DD-RSH-CAM predicts that I substituting for S (next to 3 Zr) in HfZrSSe3 (space group P3m1) (1 in 6) (remark: doubtful) has a computed widest gap near the Fermi level of 0.475 eV, a net spin moment of the cell of 0.500 μB and a largest spin moment on one atom of 0.107 μB.
PBEsol predicts that Zn2Ba2Se3S (space group Pm) has a shear modulus (Hill average) of 13.42 GPa, a Young's modulus (Hill average) of 34.44 GPa, an energy of mixing from BaZnSe2 and BaZnS2 in the P42/m structure of 0.199 meV/atom, a Poisson's ratio (Hill average) of 0.284, a longitudinal speed of sound in a polycrystal of 3.240 km/s and a transverse speed of sound in a polycrystal of 1.781 km/s.
r2SCAN+SOC gives In_{Mo} in A15 Mo3Ge (space group Pm-3n) (1/24 substitution) a density of states within about 0.4 eV of the Fermi level of 0.507 states/eV per atom.
PBEsol predicts that Al5AsSb4 (space group Imm2) has a mean electron mass of 0.37 m_e.
PBEsol gives O substituting for B (6-fold site) in TaFeB (space group P31m) (1 in 9) a lattice constant a of 5.889 Å, a lattice constant c of 3.215 Å, a mean distance from the doped site to its 6 nearest neighbours of 2.119 Å and a change in volume per atom of 0.537 %.
r2SCAN+D3(BJ) predicts that a sheet of HfNAt has an electron affinity of 3.73 eV.
PBEsol predicts that Co2Fe5Mn (space group Cmm2) has a volume of 10.8 Å³/atom.
PBEsol gives AgNi2Te3 (space group P-3m1) a density of states within about 0.4 eV of the Fermi level of 0.400 states/eV per atom.
HSE06 gives Cl substituting for Se (site 1 of 2) in La6SnP2Se3 (space group P-1) (1 in 9) (remark: doubtful: it includes the strain energy of another functional's geometry) a substitution energy of 0.74 eV.
OFR2 predicts that ordered InP0.625Sb0.375 (space group Pm) has a computed gap between filled and empty levels of 0.000 eV.
PBEsol gives a sheet of Pb8S4TeSe3 a hole mass (harmonic mean over directions) of 0.185 m_e and an energy of mixing from Pb2SSe and Pb2STe as such sheets of 0.395 meV/atom.
MS-PBEl gives the (11-20) surface of Hf2N2Se (space group P63/mmc) (7.2 Å film) (remark: doubtful: it includes the strain energy of another functional's geometry) a surface energy of 1.17 J/m2.
PBEsol predicts that a neutral Zr vacancy (14-fold site) in Zr3GaO (space group Cmcm) (30-atom cell) has a density of states within about 0.4 eV of the Fermi level of 0.576 states/eV per atom.
r2SCAN predicts that Na substituting for Ba (12-fold site) in Ba2Nb2O7 (space group P21) (1 in 8) has a lattice constant a of 4.001 Å, a lattice constant b of 6.038 Å, a lattice constant c of 13.70 Å and a change in volume per atom of -0.673 %.
OFR2 predicts that Ni_{W} in W2B (space group I4/mcm) (1/16 substitution) (remark: doubtful: it includes the strain energy of another functional's geometry) has a substitution energy of 0.54 eV.
r2SCAN gives the (110) surface of Hf4NbC2N3 (space group I4mm) (9.0 Å film) a mean distance to the nearest neighbour of 2.161 Å, a distance between the film's outermost nuclei of 6.968 Å and a shortest distance between two atoms of 2.038 Å.